First-principles data

Within PBEsol + Boltzmann transport with a constant mean free path, SrPd2As2 in I4/mmm (geometry optimized at the r²SCAN level) (remark: the same calculation in r2SCAN missed its lab check; a component's sign depends on the scattering that is assumed) is found to have an ordinary weak-field Hall coefficient at 295 K (negative if electron-like) (field along a) of -0.007 ×10⁻¹⁰ m³/C, an ordinary weak-field Hall coefficient at 295 K (negative if electron-like) (field along c) of -1.00 ×10⁻¹⁰ m³/C and an ordinary weak-field Hall coefficient at 295 K (negative if electron-like) (averaged over directions) of -0.339 ×10⁻¹⁰ m³/C.
Within LAK + Boltzmann transport with a constant relaxation time, Lu2Au2In in P4/mbm (geometry optimized at the r²SCAN level) (remark: the same calculation in r2SCAN missed its lab check on Hall coefficients for a constant mean free path; so anisotropic that a polycrystal's value can lie far from the mean) is found to have an ordinary weak-field Hall coefficient at 295 K (negative if electron-like) (field along a) of 1.47 ×10⁻¹⁰ m³/C, an ordinary weak-field Hall coefficient at 295 K (negative if electron-like) (field along c) of -0.629 ×10⁻¹⁰ m³/C and an ordinary weak-field Hall coefficient at 295 K (negative if electron-like) (averaged over directions) of 0.768 ×10⁻¹⁰ m³/C.
NaPd3Si2 in Imm2 (after r2SCAN structural relaxation, unit cell with c < a < b) was studied in PBEsol + Boltzmann transport with a constant mean free path (remark: the same calculation in r2SCAN missed its lab check), where its ordinary weak-field Hall coefficient at 295 K (negative if electron-like) (field along a) equals 1.98 ×10⁻¹⁰ m³/C, its ordinary weak-field Hall coefficient at 295 K (negative if electron-like) (field along b) equals -9.89 ×10⁻¹⁰ m³/C, its ordinary weak-field Hall coefficient at 295 K (negative if electron-like) (field along c) equals -7.01 ×10⁻¹⁰ m³/C and its ordinary weak-field Hall coefficient at 295 K (negative if electron-like) (averaged over directions) equals -4.97 ×10⁻¹⁰ m³/C.
Within r²SCAN+SOC + Boltzmann transport with a constant relaxation time, shandite-type Ni3In2S2 (geometry optimized at the r²SCAN level) (remark: the same calculation in r2SCAN missed its lab check on Hall coefficients for a constant mean free path; so anisotropic that a polycrystal's value can lie far from the mean) is found to have an ordinary weak-field Hall coefficient at 295 K (negative if electron-like) (field along a) of -2.94 ×10⁻¹⁰ m³/C, an ordinary weak-field Hall coefficient at 295 K (negative if electron-like) (field along c) of 1.43 ×10⁻¹⁰ m³/C and an ordinary weak-field Hall coefficient at 295 K (negative if electron-like) (averaged over directions) of -1.48 ×10⁻¹⁰ m³/C.
MgAl2 in I41/amd (r2SCAN structure) was studied in PBEsol + Boltzmann transport with a constant relaxation time (remark: the same calculation in r2SCAN missed its lab check on Hall coefficients for a constant mean free path), where its ordinary weak-field Hall coefficient at 295 K (negative if electron-like) (field along a) equals 0.033 ×10⁻¹⁰ m³/C, its ordinary weak-field Hall coefficient at 295 K (negative if electron-like) (field along c) equals -0.143 ×10⁻¹⁰ m³/C and its ordinary weak-field Hall coefficient at 295 K (negative if electron-like) (averaged over directions) equals -0.026 ×10⁻¹⁰ m³/C.
Lu2ReC2 in Pnma (geometry optimized at the r²SCAN level, axis convention b < a < c) was studied in r²SCAN + Boltzmann transport with a constant relaxation time (remark: this method missed its lab check on Hall coefficients for a constant mean free path), where its ordinary weak-field Hall coefficient at 295 K (negative if electron-like) (field along a) equals -4.85 ×10⁻¹⁰ m³/C, its ordinary weak-field Hall coefficient at 295 K (negative if electron-like) (field along b) equals 11.2 ×10⁻¹⁰ m³/C, its ordinary weak-field Hall coefficient at 295 K (negative if electron-like) (field along c) equals -5.11 ×10⁻¹⁰ m³/C and its ordinary weak-field Hall coefficient at 295 K (negative if electron-like) (averaged over directions) equals 0.425 ×10⁻¹⁰ m³/C.
BaPd2P2 in P4/mmm (geometry optimized at the r²SCAN level) was studied in r²SCAN+SOC + Boltzmann transport with a constant relaxation time (remark: the same calculation in r2SCAN missed its lab check on Hall coefficients for a constant mean free path; so anisotropic that a polycrystal's value can lie far from the mean), where its ordinary weak-field Hall coefficient at 295 K (negative if electron-like) (field along a) equals 3.81 ×10⁻¹⁰ m³/C, its ordinary weak-field Hall coefficient at 295 K (negative if electron-like) (field along c) equals -1.18 ×10⁻¹⁰ m³/C and its ordinary weak-field Hall coefficient at 295 K (negative if electron-like) (averaged over directions) equals 2.15 ×10⁻¹⁰ m³/C.
Zr2Cd in I4/mmm (geometry optimized at the r²SCAN level) was studied in r²SCAN+SOC + Boltzmann transport with a constant mean free path (remark: the same calculation in r2SCAN missed its lab check; a component's sign depends on the scattering that is assumed), where its ordinary weak-field Hall coefficient at 295 K (negative if electron-like) (field along a) equals 4.71 ×10⁻¹⁰ m³/C, its ordinary weak-field Hall coefficient at 295 K (negative if electron-like) (field along c) equals -0.866 ×10⁻¹⁰ m³/C and its ordinary weak-field Hall coefficient at 295 K (negative if electron-like) (averaged over directions) equals 2.85 ×10⁻¹⁰ m³/C.
Within PBEsol + Boltzmann transport with a constant mean free path, LuCuAs2 in P4/nmm (geometry optimized at the r²SCAN level) (remark: the same calculation in r2SCAN missed its lab check; the mean Hall coefficient's sign depends on the scattering that is assumed; so anisotropic that a polycrystal's value can lie far from the mean) is found to have an ordinary weak-field Hall coefficient at 295 K (negative if electron-like) (field along a) of 1.63 ×10⁻¹⁰ m³/C, an ordinary weak-field Hall coefficient at 295 K (negative if electron-like) (field along c) of 2.23 ×10⁻¹⁰ m³/C and an ordinary weak-field Hall coefficient at 295 K (negative if electron-like) (averaged over directions) of 1.83 ×10⁻¹⁰ m³/C.
hcp Sr (geometry optimized at the r²SCAN level) was studied in LAK + Boltzmann transport with a constant relaxation time (remark: the same calculation in r2SCAN missed its lab check on Hall coefficients for a constant mean free path), where its ordinary weak-field Hall coefficient at 295 K (negative if electron-like) (field along a) equals 0.081 ×10⁻¹⁰ m³/C, its ordinary weak-field Hall coefficient at 295 K (negative if electron-like) (field along c) equals 13.2 ×10⁻¹⁰ m³/C and its ordinary weak-field Hall coefficient at 295 K (negative if electron-like) (averaged over directions) equals 4.45 ×10⁻¹⁰ m³/C.
Within r²SCAN + Boltzmann transport with a constant relaxation time, LaNiGa in P2_1/c (relaxed using the r2SCAN functional, a the shortest axis and c the longest) (remark: this method missed its lab check on Hall coefficients for a constant mean free path) is found to have an ordinary weak-field Hall coefficient at 295 K (negative if electron-like) (averaged over directions) of 0.637 ×10⁻¹⁰ m³/C.
Within PBEsol + Boltzmann transport with a constant mean free path, stannite-type Cu2ZnGeTe4 (geometry optimized at the r²SCAN level) (remark: the same calculation in r2SCAN missed its lab check; without dispersion, so weakly bound layers or chains may lie too far apart; its Fermi surface is small, so slight doping could change this greatly; it has a gap, or nearly one, in some functional, so may be no metal; a component's sign depends on the scattering that is assumed) is found to have an ordinary weak-field Hall coefficient at 295 K (negative if electron-like) (field along a) of 51.3 ×10⁻¹⁰ m³/C, an ordinary weak-field Hall coefficient at 295 K (negative if electron-like) (field along c) of -12.2 ×10⁻¹⁰ m³/C and an ordinary weak-field Hall coefficient at 295 K (negative if electron-like) (averaged over directions) of 30.1 ×10⁻¹⁰ m³/C.